Calculated properties

CsScTe2 (cesium scandium telluride) (P63/mmc, #194) by DFT (PBEsol) -> mean electron mass 0.53 electron masses
C3H5N3O8 (Cmc21, #36), -1.5% biaxial strain in the (001) plane by rVV10 (remark: doubtful) -> mean electron mass 6.18 electron masses
NaVBr6 (sodium vanadium bromide) (F-43m, #216) by TASK (remark: doubtful) -> mean electron mass 1.78 electron masses
C16H4F6P2Se2 (P-1, #2), at 1.5 GPa by r²SCAN+D3(BJ) -> mean electron mass 2.99 electron masses
HgF (I4/mmm) by HSE06+D3 -> mean electron mass 0.40 electron masses
Li5PSe (P4/mmm), on the lattice of Li5PS by DFT (PBEsol) -> mean electron mass 0.48 electron masses
InGeTe3 (R-3, #148) by r²SCAN+D3(BJ) -> mean electron mass 0.11 electron masses
Ag2AlTlS4 (I-4) by r2SCAN meta-GGA -> mean electron mass 0.17 electron masses
InScZnO4 (indium scandium zinc oxide) (R3m, #160), -1% biaxial strain in the (0001) plane by optB86b-vdW -> mean electron mass 0.27 electron masses
open-framework elemental silicon (Si24) by DFT (PBEsol) -> mean electron mass 0.27 electron masses [measured: Si (phase not stated): electron mass 0.19 m_e (lowest value of the anisotropic mass)]
Ag6PNbS8 (P-4m2, #115) by DFT-LDA (remark: doubtful) -> mean electron mass 0.54 electron masses
In3GaP4O16 (C2, #5) by LDA+U -> mean electron mass 0.31 electron masses
Mg2Ti2Ir2InAl (P-4m2, #115), +1% biaxial strain in the (001) plane by MVS (remark: doubtful) -> mean electron mass 0.94 electron masses
EuFCl (P4/nmm, #129), -1% uniaxial strain along [001] by PBEsol+SOC (remark: doubtful: the gap is so narrow that the bands may be inverted) -> mean electron mass 1.06 electron masses
Rb2SCl4Br2 (I4/mmm) by r2SCAN meta-GGA -> mean electron mass 0.50 electron masses
orthorhombic KCNS, +3% uniaxial strain along [100], other dimensions held by SCAN (remark: doubtful) -> mean electron mass 0.88 electron masses
dicalcium stannate (Ca2SnO4) (I4/mmm, #139) by r2SCAN meta-GGA -> mean electron mass 0.38 electron masses
C6H3F3 (C2/c, #15), at 6 GPa by r²SCAN+D4 -> mean electron mass 2.94 electron masses
K2CdSnI6 (R3) by HSE06 hybrid DFT -> mean electron mass 0.35 electron masses
Li2MgCl2Br2 (Cmmm) by HSE06 hybrid DFT -> mean electron mass 0.34 electron masses
TiPt2S4Te2 (C2/m, #12) by r²SCAN+D3(BJ) (remark: doubtful: the gap is so narrow that the bands may be inverted) -> mean electron mass 1.26 electron masses
GaAl4AsSb4 (Imm2), at 2 GPa by DFT (PBEsol) -> mean electron mass 0.11 electron masses
CsLaSn2O6 (cesium lanthanum tin oxide) (P4/mmm, #123), -1% uniaxial strain along [001] by r2SCAN meta-GGA -> mean electron mass 0.21 electron masses
BeCdSnGeP4 (I-4, #82) by DFT (PBEsol) -> mean electron mass 0.25 electron masses